When Au2Ni2Pd2InGe in P3m1, trigonal (under 1.5 GPa) is calculated with LAK (remark: doubtful), the electronic density of states near the Fermi level (within about 0.4 eV) is 0.681 states/eV per atom.

We ran r²SCAN on AuFeOSe in Cmme, orthorhombic and found that its electronic density of states near the Fermi level (within about 0.4 eV) is 0.548 states/eV per atom and its max. atomic spin moment m_s is 3.523 μ_B.

We ran PBEsol on VNbAs2Cl2 in P2/m, monoclinic (+3% biaxial strain parallel to (010), zero out-of-plane strain) (remark: doubtful: the average over energy may be far from the value at the Fermi level itself, and can even change the other way) and found that its electronic density of states near the Fermi level (within about 0.4 eV) is 0.456 states/eV per atom.

We ran PBE on ScBAs2 in Cm, monoclinic (+3% biaxial strain parallel to (001), zero out-of-plane strain) and found that its electronic density of states near the Fermi level (within about 0.4 eV) is 0.248 states/eV per atom.

We ran r²SCAN on the tantalum tungsten carbide Ta6WC7 in C2/m, monoclinic and found that its electronic density of states near the Fermi level (within about 0.4 eV) is 0.333 states/eV per atom.

We ran PBEsol on the barium copper fluoride BaCuF4 in Cmc21, orthorhombic (ε = -3% along [001], all other strain components zero) and found that its electronic density of states near the Fermi level (within about 0.4 eV) is 0.324 states/eV per atom, its ΔE vs. the undeformed cell is 5.341 meV per atom and its longitudinal stress in uniaxial tension (+) or compression (−) is -3.508 GPa.

When the strontium indium germanide SrInGe in Pnma, orthorhombic (ε_[100] = +1%, uniaxial) is calculated with PBEsol, the electronic density of states near the Fermi level (within about 0.4 eV) is 0.347 states/eV per atom, the ΔE vs. the undeformed cell is 0.481 meV per atom and the longitudinal stress in uniaxial tension (+) or compression (−) is 0.738 GPa.

We ran r²SCAN on skutterudite LaRu4P12 and found that its electronic density of states near the Fermi level (within about 0.4 eV) is 0.209 states/eV per atom.

We ran PBE+D3(BJ) on the titanium rhenium molybdenum sulfide Ti2ReMoS8 in P3m1, trigonal and found that its electronic density of states near the Fermi level (within about 0.4 eV) is 0.336 states/eV per atom and its max. atomic spin moment m_s is 0.417 μ_B.

We ran PBE on ScIr6AsP3 in P-6, hexagonal and found that its electronic density of states near the Fermi level (within about 0.4 eV) is 0.426 states/eV per atom.

When CuRh2P2I2 in F-43m, cubic is calculated with LDA (remark: doubtful), the electronic density of states near the Fermi level (within about 0.4 eV) is 0.551 states/eV per atom.

We ran LDA on Ti4S2Se3Te3 in P3m1, trigonal and found that its electronic density of states near the Fermi level (within about 0.4 eV) is 0.748 states/eV per atom.

We ran PBEsol on HfZrNb2O8 in P-4m2 (+1.5% biaxial strain in the (001) plane) (remark: doubtful) and found that its electronic density of states near the Fermi level (within about 0.4 eV) is 0.503 states/eV per atom.

We ran r²SCAN on ordered Ba0.5Sr0.5Au5 in P6/mmm, hexagonal and found that its electronic density of states near the Fermi level (within about 0.4 eV) is 0.355 states/eV per atom.

We ran rev-vdW-DF2 on W2Re2SeTe7 in P3m1, trigonal and found that its electronic density of states near the Fermi level (within about 0.4 eV) is 0.488 states/eV per atom, its degree of spin polarisation around E_F is 17.51 % and its max. atomic spin moment m_s is 0.515 μ_B.

We ran GFN1-xTB (tight binding) on Nb2W2Se7Te in Cm, monoclinic and found that its electronic density of states near the Fermi level (within about 0.4 eV) is 0.551 states/eV per atom.